First-principles data

Q: What does DFT-r2SCAN give for sodium at the strontium position in SrAuSbSe3 [P21/m] (1 in 4)?
A: The unit-cell parameter a is 8.230 Å, the unit-cell parameter b is 4.045 Å, the c is 10.01 Å, the average nearest-neighbor distance at the 9-coordinate dopant site is 3.259 Å and the relative change in volume per atom is 0.283 %.